Computed values

* wurtzite gallium(III) nitride (P63mc, #186), Cd–Cd defect pair (CdGa–CdGa), charge +1, spin 3/2, about C1 symmetry, nucleus: Cd with 4 N at 2.11 to 2.19 Å, part of the defect, 2.14 Å from the atom with the most spin: DFT-HSE06 (remark: the isotropic part lacks core polarization) isotropic ¹¹¹Cd hyperfine coupling a 278 MHz, axial ¹¹¹Cd hyperfine coupling b (A∥ = a + 2b) 10.5 MHz